Calculated properties

Formula, Space group, Case, Functional, Result
Pb2HgSnSe4, P2/m, -, r2SCAN, electronic density of states near the Fermi level (within about 0.4 eV) 0.171 states/eV per atom
(001)-oriented triclinic LaNiCu2 surface, P-1, film 6.0 angstroms in thickness, AM05, E_vac − EF 3.77 eV
TiRu2Ge, -, "(110) film, about 8 Å thick", WC, calculated VBM–CBM gap 0.00 eV
cubic Ca3Ni4In4, I-43m, -, HISS, calculated VBM–CBM gap 0.00 eV
orthorhombic Fe3Ga2Ge4, Cmcm, -, PBEsol, atomic volume 13.4 Å3/atom
trigonal HgZn2SeTe2, P3m1, "substitutional As on the Se site (As_{Se}) (next to 4 Zn), substitution level 1/6", r2SCAN0, calculated largest gap near EF 1.113 eV; calculated energy of the lowest unoccupied state relative to the highest occupied state 0.000 eV
In2Ga2P3As, P3m1, "(11-20) surface, 10.1 Å film", HISS, ionization potential 5.76 eV
(110)-oriented L21 HfNi2Al surface, -, film 10.6 angstroms in thickness, PBEsol, E_vac − EF 4.16 eV